The (11-20) surface of AlInO3 (R3c) (7.8 Å film) was studied in GGA-PBE, where its γ_surf equals 1.2 J m⁻².

Within r²SCAN, the (11-20) surface of Zr2HfS6 (P-3m1) (7.0 Å film) is found to have a γ_surf of 0.1 J m⁻².

Within optB88-vdW, the (11-20) surface of GaBP2 (R3m) (3.5 Å film) (remark: doubtful: it includes the strain energy of another functional's geometry) is found to have a γ_surf of 0.7 J m⁻².

Within GGA-PBE, the (11-20) surface of InCuNi (P3m1) (8.7 Å film) is found to have a γ_surf of 0.9 J m⁻².

The (10-10) surface of Zr2NbN3 (P-3m1) (11.0 Å film) was studied in GGA-PBEsol, where its γ_surf equals 2.7 J m⁻².

The (001) surface of HfZr2CN2 (Immm) (14.7 Å film) was studied in GGA-PBE, where its γ_surf equals 2.3 J m⁻².

Within PET-OMat-S (machine-learned potential), the (101) surface of CuAl2-type Sn2Fe (4.1 Å film) (remark: not the ground state) is found to have a γ_surf of 0.7 J m⁻².

Within GGA-PBEsol, the (100) surface of Ni2GeSi (Pmn21) (5.1 Å film) (remark: doubtful: it includes the strain energy of another functional's geometry) is found to have a γ_surf of 1.8 J m⁻².

Experimentally, Al (Fm-3m) has a mean surface energy of 1.14 J/m² (at 23-32% of melting temperature, possibly oxidized surface, void annealing). Within LDA, the (001) surface of Al (Fm-3m) (14.1 Å film) is found to have a γ_surf of 1.2 J m⁻².

The (111) surface of LuMg3 (Pm-3m) (7.8 Å film) was studied in GGA-PBE (remark: doubtful: it includes the strain energy of another functional's geometry), where its γ_surf equals 0.9 J m⁻².

Within LDA, the (010) surface of NiPtSi2 (Pmc21) (17.6 Å film) (remark: doubtful: it includes the strain energy of another functional's geometry) is found to have a γ_surf of 2.4 J m⁻².

As measured, SiO2 (amorphous) has a mean surface energy of 0.259 J/m² (296 K, surface in air, HF solution calorimetry). Within GGA-PBEsol, the (001) surface of low cristobalite (SiO2) (5.3 Å film) is found to have a γ_surf of 2.0 J m⁻².